transition-state theory on optB88-vdW//r2SCAN+rVV10 predicts that the reaction O-H* + GaMe3 → O-GaMe2* + CH4 (GaMe3 = trimethylgallium) at a full inhibitor layer of (dimethylamino)trimethylsilane (bound by SiMe3(NMe2) + H* → SiC3H9* + C2H7N; 2.5 per nm²), less one molecule per cell, on non-crystalline HfO2 with 6.7 surface OH groups per square nanometer (at a gas pressure of 10 Pa, in a 1.19 nm² simulation cell) (remark: not checked against measurements; one patch of a glass that a learned potential made; with estimated vibrations) has a log10 of the net rate per site in s⁻¹, ignoring competing reactions (150 °C) of 4.4, a log10 of the net rate per site in s⁻¹, ignoring competing reactions (250 °C) of 4.2 and a log10 of the net rate per site in s⁻¹, ignoring competing reactions (350 °C) of 3.6.